Computed values

compound  space group  system  method  result
C  Fd-3m  Ag on C's site, charge +2, spin 1/2, about C3v symmetry, nucleus: C with 4 C at 1.53 to 1.56 Å, 2.55 Å from the atom with the most spin, mean of 6 alike  HSE06 hybrid DFT  ¹³C isotropic hyperfine parameter a<sub>iso</sub> 5.67 MHz; dipolar ¹³C hyperfine coupling constant T (A∥ = a<sub>iso</sub> + 2T) 1.35 MHz; ∫(ρ↑ − ρ↓) dV over the atom's Voronoi cell 0.009 electrons; local s-channel spin population (PAW-sphere projection) 0.001 electrons; net p-electron spin within the atom's projector augmented-wave sphere 0.006 electrons
4H-silicon carbide  P6<sub>3</sub>mc, hexagonal  C–O defect pair (CSi–OC), 4H polytype, charge +1, spin 1/2, on the hexagonal site of C and the quasi-cubic site of Si, about Cs symmetry, nucleus: C with 1 C at 1.56 Å and 3 Si at 1.91 to 1.95 Å, 1.56 Å from the atom with the most spin, mean of 3 alike  DD-PBE0 on HSE06 geometries  ¹³C isotropic hyperfine parameter a<sub>iso</sub> -19.6 MHz; dipolar ¹³C hyperfine coupling constant T (A∥ = a<sub>iso</sub> + 2T) 2.22 MHz; ∫(ρ↑ − ρ↓) dV over the atom's Voronoi cell 0.022 electrons